DFT results

According to DFT-LDA, Li3Ga2 (R-3m) has a density of states within about 0.2 eV of the Fermi level of 0.186 states/eV per atom.
At the WC level, Rb$_{2}$Te (Fm$\bar{3}$m) (in the Rb$_{2}$Se lattice) (remark: doubtful) shows a hole mass (harmonic mean over directions) of 1.701 m_e.
According to r2SCAN meta-GGA, calcite-type ScBO$_{3}$ (under 1.5 GPa pressure) (remark: doubtful) has a hole mass (harmonic mean over directions) of 1.736 m_e.
According to DFT (PBEsol), ZrSiC2 (P3m1) has a volume of 13 Å³ per atom.
At the DFT (PBE) level, GaP (biaxially strained by +0.8% in the (001) plane) shows a mean electron mass of 0.10 electron masses. In the lab, GaP (F-43m) shows an electron mass of 0.254 m_e (n-type, cyclotron mass, B along [100], pulsed-field cyclotron resonance).
At the r2SCAN meta-GGA level, NbWSi$_{4}$ (P4/mmm) shows an elastic constant C33 of 491.1 GPa, an elastic constant C44 of 213.2 GPa, a Drude plasma energy (mean over directions) of 3.822 eV, a Drude plasma energy (in the basal plane) of 4.385 eV, a resistivity times mean free path, ρλ (mean over directions) of 22.52 10⁻¹⁶ Ω m² and a resistivity times mean free path, ρλ (in the basal plane) of 17.27 10⁻¹⁶ Ω m².
At the DFT (PBEsol) level, Si$_{2}$CSn (Fmm2) (remark: without LO-TO splitting) shows a top optical phonon of 689 cm⁻¹.
According to LDA (VWN), BeZnS$_{2}$ (P$\bar{4}$m2) (under uniaxial strain of -2.4% in the [001] direction) has a mean electron mass of 0.50 electron masses.